Calculated properties

[RPBE] isolated Mo adatom on Co(0001) with 25% Ga in the top layer (remark: the same calculation in r2SCAN+rVV10 missed its lab check on metal adatoms; the added element's arrangement is assumed): E_ad, free-atom reference (negative for exothermic adsorption) = -3.218 eV
[DFT-LDA] Ruddlesden-Popper phase Sr3Ti2O7, (001) film at +2% biaxial strain, space group Cmc21, the ideal Ruddlesden-Popper cell's axes a ≤ b (remark: not checked against measurements; functionals give different space groups): lattice constant a = 3.927 angstrom, unit-cell dimension b = 3.927 angstrom, cell length c = 19.753 angstrom, V/Z = 152.28 Å³, average cation–anion–cation bond angle between linked octahedra = 174.3 deg
[ωB97M-V//ωB97X-D3(BJ)] the gas-phase dissociation AlF2I⁻ → AlFI + F⁻ (remark: not checked against measurements): ΔE_diss(0 K) = 4.40 eV
[optB88-vdW//rev-vdW-DF2] CH3CNHCH adsorbed on Rh(111) (remark: the same calculation in rev-vdW-DF2 missed its lab check): ΔE_f (vs. CH4(g), NH3(g), H2(g)) = 2.48 eV
[r2SCAN ΔSCF on r2SCAN+rVV10 geometries] Ru(0001), with a quarter layer of O in hcp hollows (2×2), Cl atom (bonded to Ru of the surface) of reacted SOCl2 (split into OS (on Ru) and 2 × Cl (on Ru)), coverage 0.99 per nm² (remark: not checked against measurements; other products may be lower): Cl 2p3/2 XPS chemical shift referenced to Cl bonded to S in the free SOCl2 molecule after addition of the adsorbate-free surface's work function = -4.24 eV, Cl 2p3/2 CLS in the initial-state approximation, relative to Cl bonded to S in gas-phase SOCl2, after addition of the adsorbate-free slab's work function = -1.36 eV, final-state relaxation contribution to the Cl 2p3/2 chemical shift from chlorine bonded to sulfur in the free SOCl2 molecule, vacuum-referenced by adding the adsorbate-free surface's work function = -2.88 eV
[r²SCAN] ZrHfO4 [No. 2], Cu_{Zr}, chemically ordered alloy (remark: the spin is unsure): no. of unpaired e⁻ (charge +3) = 0.0, no. of unpaired e⁻ (charge +2) = 1, no. of unpaired e⁻ (charge +1) = 0.0, no. of unpaired e⁻ (charge -2) = 1, no. of unpaired e⁻ (charge -3) = 0.0, μ_Cu in the PAW sphere at defect charge state q = +2 = 0.03 μB
[r2SCAN on r2SCAN+rVV10 geometries] hydrogenated amorphous silicon nitride (a-SiN:H, 20 at.% H, Si44N62H26 supercell), reaction Si-H + H2S → Si-SH + H2 of one molecule with one Si-H bond, for a single site chosen for its low-energy transition state, bond length 1.47 Å, the Si under attack bound to 1 H and 3 N and the departing H to 1 Si (remark: not checked against measurements; the glass is a bond-switching model): E(pre-reaction complex) − E(empty glass) − E(free molecule) = -0.40 eV
[r2SCAN+rVV10] isolated HfO2(111) slab of 5 cation planes built from the cubic P-43m phase, surface loading of 2 H2O for every 44 Å² of each face (remark: not checked against measurements; the film left that phase as it relaxed, and what it became depends on the search; sensitive to the arrangement of H): d_1,2 (cation layers numbered from the higher-E_vac surface) = 2.990 angstrom, d_2,3 (cation layers numbered from the higher-E_vac surface) = 2.989 angstrom, d_3,4 (cation layers numbered from the higher-E_vac surface) = 2.996 angstrom, d_4,5 (cation layers numbered from the higher-E_vac surface) = 3.037 angstrom
[HSE06 on r2SCAN geometries] amorphous multicomponent oxide with In, Ga and Zn cations in a mole ratio of 2:1:1, In atom (bonded to 5 O at 2.08 to 2.28 Å), melt-quench model no. 1, without defects (remark: such values missed their lab check, which had only other elements; a learned potential made the glass; the sign means little, as η is near 1): nuclear quadrupole interaction constant C_Q(¹¹⁵In) = 150 MHz
[harmonic transition-state theory on RPBE//rev-vdW-DF2] bond scission in Ti(CH3)2* giving Ti(CH3)* and CH3* on C49-TiSi2(021) terminated by Si atoms (lattice constants a < c < b) (remark: a bond is so stretched that an adsorbate may be little more than its pieces; the path may not begin at the reactant's pose; DFT didn't follow the whole path): 200 °C forward rate constant, log10(k/s⁻¹) = 11.5, 300 °C forward rate constant, log10(k/s⁻¹) = 11.8, 400 °C forward rate constant, log10(k/s⁻¹) = 12.0
[r2SCAN-D4//ωB97X-D3(BJ)] electron-impact fragmentation of WHF3 gas into the cation WF3⁺ and the atomic anion H⁻ (remark: not checked against measurements; a ground state's spin is unsure): thermodynamic threshold (T = 0 K) = 10.45 eV
[r2SCAN with semicore states] amorphous InGaZnO4 (a-InGaZnO4), 24 Ga atoms, melt-quench model no. 8, without defects (remark: such values missed their lab check; a learned potential made the glass): average magnitude of the ⁷¹Ga quadrupole coupling constant C_Q over all Ga atoms = 18.5 MHz, average magnitude of C_Q(⁷¹Ga) for the 19 Ga atoms bonded to 4 O = 17.7 MHz, average magnitude of C_Q(⁷¹Ga) for the 5 Ga atoms bonded to 5 O = 21.7 MHz
[GGA-PBEsol] polar orthorhombic (Pca21) HfO2 with Ba on 3.12% of the cation sites and compensating vacancies on 1.56% of the O sites, (111) film at +2% biaxial strain, one quasi-random Hf31BaO63 cell, single domain, axis 1 the long one and 3 along the polarization as counted from fluorite (remark: not checked against measurements): C44 = 80 GPa, C55 = 65 GPa, C66 = 102 GPa
[vdW-DF2] CO2 on TiN(111) with the next N layer replaced by a full layer of O, molecular adsorption, coverage 1.08 nm⁻² (remark: not checked against measurements; an idealized termination): ΔE_ads (negative means binding) = -0.21 eV
[PBE0-D3(BJ)//ωB97X-D3(BJ)] dissociative electron capture by gaseous SiOFBr to give SiOBr + F⁻ (remark: not checked against measurements): thermodynamic threshold (T = 0 K) = 2.62 eV
[detailed balance with unit sticking on rev-vdW-DF2] HN(CH3)2 adspecies on the Si termination of NbSi2(10-12) (remark: this method missed its lab check on binding energies): log₁₀ of the desorption rate coefficient in s⁻¹ at 200 °C = 5.4, log₁₀ of the desorption rate coefficient in s⁻¹ at 300 °C = 7.3, log₁₀ of the desorption rate coefficient in s⁻¹ at 400 °C = 8.6
[r2SCAN-D4//ωB97X-D3(BJ)] the gas-phase dissociative electron attachment e⁻ + La(CF3)2 → La(CF3) + CF3⁻ (remark: not checked against measurements; the neutral has a lower form): thermodynamic threshold (T = 0 K) = 1.72 eV
[r2SCAN+rVV10] Er-doped wurtzite AlN with Er on 8.33% of cation sites, fully relaxed, one Al44Er4N48 SQS, uniform switching through the layered hexagonal (P6_3/mmc) structure (remark: not checked against measurements): polarization switching barrier = 215.1 meV per formula unit, energy difference between the reversed and initial states at fixed dopant positions = 0.5 meV per formula unit, half of the polarisation reversal 2P_s along the c-axis = 127.5 μC/cm2
[HSE] interstitial O in amorphous In-Ga-Zn oxide (In:Ga:Zn = 2:1:2), at a site where it rests at charge 0 as a peroxide ion, with O bonded to Zn at 2.00 Å, In at 2.14 Å, and O bonded to Zn at 1.93 Å, In at 2.27 Å (remark: a learned potential made the glass; not checked against measurements, and a related check on crystals missed; a single hole may be bound too weakly; one site in one model): effective electron correlation energy (U) = -0.88 eV
[LAK on r2SCAN geometries] amorphous In-Ga-Zn oxide (In:Ga:Zn = 1:1:4), Zn atom (bonded to 4 O; 3.25 Å from the defect) at interstitial H (charge +1; as a hydroxyl; nearest metals Zn at 2.5 Å, Zn at 2.5 Å, Zn at 2.6 Å, Zn at 2.7 Å and Ga at 3.2 Å) (remark: such values missed their lab check; a learned potential made the glass): ⁶⁷Zn quadrupole coupling C_Q (eQV_zz/h) = 18.2 MHz
[ωB97M-V//ωB97X-D3(BJ)] the gas-phase dissociation BH2(OH2)⁺ → BH(OH2) + H⁺ (remark: not checked against measurements; a structure keeps a stray imaginary mode): ΔE_diss(0 K) = 11.62 eV
[r²SCAN] amorphous In-Zn-O with In:Zn = 1:3, Zn atom (bonded to 3 O; 3.93 Å from the defect) at interstitial H (charge +1; as a hydroxyl; nearest metals Zn at 2.5 Å, Zn at 2.5 Å, Zn at 2.6 Å, Zn at 2.6 Å and Zn at 2.6 Å) (remark: not checked against measurements; a learned potential made the glass; includes a lasting rearrangement of the glass; without the cell's charged background, about 0.2 eV higher per unit of positive charge; with the core hole its sign may differ): Zn 1s binding energy shift in the initial-state approximation, relative to the Zn mean in the pristine film = 1.07 eV, initial-state ΔBE(Zn 1s) vs. the same atom without the defect = -0.14 eV
[r2SCAN-D4//ωB97X-D3(BJ)] gas-phase dissociative ionization e⁻ + SnMe3Ph → SnMe3⁺ + Ph + 2 e⁻ (remark: not checked against measurements): thermodynamic threshold (T = 0 K) = 9.50 eV
[LAK ΔSCF on r2SCAN geometries] amorphous multicomponent oxide with In, Ga and Zn cations in a mole ratio of 1:4:1, Ga atom (neighbours O at 1.86, 1.87 and 1.88 Å; H at 1.62 Å; nearest metal Ga at 3.01 Å; 1.62 Å from the defect) at an O vacancy holding one H (charge -1; as H on metal; the missing O was bonded to 3 Ga; nearest metals Ga at 1.8 Å, Ga at 2.2 Å, Ga at 2.4 Å, Ga at 2.8 Å and Zn at 3.2 Å) (remark: not checked against measurements; a learned potential made the glass; it may ionize in a larger cell; metals trap two of the electrons, and in HSE06 such forms are almost never as stable as charge +1; without the cell's charged background, about 0.2 eV higher per unit of positive charge): ΔE_B(Ga 2p) with respect to the pristine-film Ga average = -0.13 eV